DFT results

Within PBEsol, Zn2Ga3AlO8 (R-3m) (-0.75% biaxial strain in the (0001) plane) is found to have an out-of-plane strain ε<sub>⊥</sub> for the (0001) orientation of 0.495 %.
AlN<sub>2</sub>P (No. 160) was studied in PBEsol (remark: doubtful), where its minimum optical phonon frequency ω<sub>min</sub> at the Γ point (imaginary modes negative) equals -63.58 cm-1.